Simulation summary

SnPtHf (F-43m)
functional: DFT (r2SCAN)
E_form: -1.08 eV/atom

SnHf₂N MAX phase (P6₃/mmc)
functional: DFT (r2SCAN)
ρ: 12.24 g/cm³
cohesive energy of the solid: 6.28 eV/atom
D(E_F): 0.374 per eV per atom

Pd₆RhCa (P6₃/mmc)
functional: DFT (r2SCAN)
average volume per atom: 15.7 Å³ per atom

wurtzite boron phosphide (10-10) (P6₃mc)
functional: r²SCAN+rVV10
surface energy γ: 1.80 J/m²